ωB97M-V//r2SCAN+rVV10 gives the reaction SbH3(g) → SbH2* + H* (dissociative adsorption; SbH2 goes to the Ge atom and H to the Si atom) at the two atoms of one dimer (bare Si and bare Ge) on otherwise H-terminated Si(001)-(2×1) (2.36 nm² slab cell) (remark: r2SCAN+rVV10 missed its lab check on barriers) an activation barrier (from the adsorbed state) of 0.51 eV, a transition-state energy (relative to the separated reactants) of -0.41 eV and a reverse barrier of 2.24 eV.
HSE06-D3(BJ)//r2SCAN+rVV10 with a CCSD(T) cluster correction predicts that the reaction O-H* + GaMe3 → O-GaMe2* + CH4 (first ligand exchange) on OH-functionalized amorphous SiO2 (4.1 groups/nm²) (periodic cell with a 1.45 nm² cross section) (remark: r2SCAN+rVV10 missed its lab check on barriers; one patch of a glass that a learned potential made) has an activation barrier (from the adsorbed state) of 0.52 eV, a transition-state energy (relative to the separated reactants) of -0.27 eV, a reverse barrier (from the adsorbed products) of 1.52 eV and an overall barrier (largest rise from any state to a later one, desorption included) of 0.52 eV.